DFT results

Compound & Case & Method & Result \\
\hline
gaseous POCl⁻ & doublet, anion of: chlorooxophosphorus & ωB97X-D3(BJ) & zero-point energy correction 0.109 eV \\
gaseous Ni(EtCp)(OH)⁻ & doublet, anion of: (ethylcyclopentadienyl)(hydroxo)nickel & ωB97X-D3(BJ) & zero-point energy correction 4.107 eV \\
gaseous PtCl2(CO) & name: carbonyldichloroplatinum & ωB97X-D3(BJ) & zero-point energy correction 0.297 eV; lowest harmonic frequency 54 cm-1; highest ν_harm 2244 cm-1 \\
gaseous ZnCl & name: zinc monochloride & ωB97X-D3(BJ) & zero-point energy correction 0.024 eV; vibrational constant ωe 380 cm-1 \\